Calculated properties

* Ti3Zn3N in No. 227, V_Zn (q = 0) defect (6-fold site), 28-atom cell, μ_i = μ_i(pure element): AM05 (remark: doubtful: it includes the strain energy of another functional's geometry) defect formation energy 1.73 eV
* Ge3N4 in No. 159, V_Ge (q = 0) defect (site 2 of 2), N-rich limit, 28-atom supercell: SevenNet-l3i5+D3(BJ) (machine-learned potential) defect formation energy 9.00 eV
* WTe2, Bi_W defect in a sheet, in-plane strain ε_xx = ε_yy = -0.75%, 14.3% Bi: revPBE work function 4.22 eV
* Ga2AlInO6 in No. 8: MACE-MPA-0 (machine-learned potential) shear modulus (Hill average) 64.22 GPa, Young's modulus (Hill average) 167.3 GPa, highest zone-centre vibration of the computed cell 739.7 cm⁻¹, energy of mixing from GaAlO3 and GaInO3 in the Cm structure -19.79 meV/atom, Poisson's ratio (Hill average) 0.302, longitudinal speed of sound in a polycrystal 6.478 km/s
* 3R-MoSSe, 2D sheet, 1-layer: PBE+D3(BJ) cleavage energy 0.58 J/m2
* CGeSi14 in No. 115: DFT (PBEsol) lattice constant a 7.516 Å, lattice constant c 5.285 Å
* antifluorite Mg2Sn in Fm-3m, (111) surface, 11.7 Å film: DFT (PBEsol) mean distance to the nearest neighbour 2.865 Å, distance between the film's outermost nuclei 9.186 Å, shortest distance between two atoms 2.818 Å
* SiGeO4 in No. 30, Ga_Ge defect, 1 of 4 replaced: revPBE+D3(BJ) net spin moment of the cell 0.970 μB, largest spin moment on one atom 0.163 μB
* (100)-oriented Ga5P2As3 surface in No. 44, 5.9 Å thin film: r2SCAN meta-GGA surface energy 0.84 J/m2
* Al4Sb3As in No. 215: PET-OMat-S (machine-learned potential) bulk modulus 52 GPa
* α-SnS: GLLB-SC calculated band gap 1.59 eV; vs experiment: band gap = 1.1 eV
* (11-20)-oriented layered LiMoO2 surface in No. 166, 6.9 Å thin film: DFT (PBEsol) surface energy 1.87 J/m2